According to PET-OMat-S (machine-learned potential), the (110) beta1-NiZn surface in P4/mmm (3.8 Å film) has a γ_surf of 1.50 J/m2.
At the GGA-PBEsol level, the (101) B11 TiCu surface (8.3 Å film) shows a γ_surf of 2.71 J/m2.
At the SevenNet-l3i5 (machine-learned potential) level, the (001) monoclinic ZnWO4 surface (7.5 Å film) shows a γ_surf of 1.01 J/m2.
According to r²SCAN, the (11-20) rhombohedral AlCu surface in R-3m (9.6 Å film) (remark: doubtful: it includes the strain energy of another functional's geometry) has a γ_surf of 1.25 J/m2.
According to PET-OMat-S (machine-learned potential), the (110) surface of NiCuAl in F-43m (7.9 Å film) has a γ_surf of 1.26 J/m2.
According to PW91, the (11-20) trigonal GaAlNAs surface in P3m1 (7.2 Å film) (remark: doubtful: it includes the strain energy of another functional's geometry) has a γ_surf of 0.16 J/m2.
At the GGA-PBEsol level, the (010) orthorhombic Pt2GeSi surface in Pmc21 (12.1 Å film) shows a γ_surf of 1.96 J/m2.
At the PET-OMAD-S (machine-learned potential) level, the (100) orthorhombic Nb2AsP surface in Imm2 (8.4 Å film) shows a γ_surf of 2.51 J/m2.
According to SevenNet-0 (machine-learned potential), the (10-10) surface of wurtzite GaN in P63mc (8.4 Å film) has a γ_surf of 1.46 J/m2.
According to r²SCAN, the (11-20) rhombohedral Pb5S3Se2 surface in R-3m (4.2 Å film) has a γ_surf of 0.22 J/m2.
According to optB88-vdW, the (100) tetragonal CoAl6 surface in I4/mmm (5.6 Å film) (remark: doubtful: it includes the strain energy of another functional's geometry) has a γ_surf of 1.18 J/m2.
At the r²SCAN level, the (110) γ-CuI surface (6.3 Å film) shows a γ_surf of 0.10 J/m2.
At the LDA level, the (11-20) rhombohedral Ga2In3As5 surface in R3m (6.3 Å film) (remark: doubtful: it includes the strain energy of another functional's geometry) shows a γ_surf of 0.71 J/m2.
In the lab, TiO2 (rutile, P42/mnm) shows a mean surface energy of 2.2 J/m² (surface enthalpy). According to PET-OMAD-S (machine-learned potential), the (010) baddeleyite TiO2 surface (9.7 Å film) has a γ_surf of 2.20 J/m2.
According to PET-OMAD-S (machine-learned potential), the (010) monoclinic HfTiSi2 surface in P21/m (7.4 Å film) has a γ_surf of 2.07 J/m2.
According to SevenNet-l3i5 (machine-learned potential), the (100) surface of Ni3Cu in I4/mmm (3.5 Å film) has a γ_surf of 1.78 J/m2.
At the GGA-PBEsol level, the (110) tetragonal ScAlN2 surface in P4/mmm (6.5 Å film) (remark: doubtful: it includes the strain energy of another functional's geometry) shows a γ_surf of 1.22 J/m2.
At the WC level, the (11-20) rhombohedral CoAg surface in R-3m (5.4 Å film) (remark: doubtful: it includes the strain energy of another functional's geometry) shows a γ_surf of 1.64 J/m2.
According to PBE+D3, the (010) monoclinic SiGe2N4 surface in P21/m (7.6 Å film) (remark: doubtful: it includes the strain energy of another functional's geometry) has a γ_surf of 2.38 J/m2.
According to GGA-PBE, the (11-20) trigonal Pb3SSeTe surface in P3m1 (4.4 Å film) has a γ_surf of 0.17 J/m2.
At the PET-OMAD-S (machine-learned potential) level, the (11-20) surface of MoP in P-6m2 (4.9 Å film) shows a γ_surf of 2.46 J/m2.
At the SevenNet-0 (machine-learned potential) level, the (100) tetragonal LaNi2Si2 surface in I4/mmm (6.1 Å film) shows a γ_surf of 1.11 J/m2.
According to GGA-PBE, the (11-20) trigonal InAlPAs surface in P3m1 (8.2 Å film) has a γ_surf of 0.45 J/m2.
At the PW91 level, the (11-20) surface of Nb2CN in P3m1 (8.1 Å film) (remark: doubtful: it includes the strain energy of another functional's geometry) shows a γ_surf of 1.47 J/m2.